Computed values

Within PBEsol+DMFT, Mn-site Ni (Ni_Mn) in VMnFeGa (F-43m, #216) (1 in 8) is found to have a largest lasting moment of a d shell in the paramagnet of 0.860 μB and a largest instantaneous moment of a d shell of 2.068 μB.
A neutral Cr-on-Tl antisite (Cr_Tl) in TlCrF6 (R-3, #148) (32-atom cell) was studied in PBEsol+DMFT, where its largest lasting moment of a d shell in the paramagnet equals 2.952 μB and its largest instantaneous moment of a d shell equals 3.028 μB.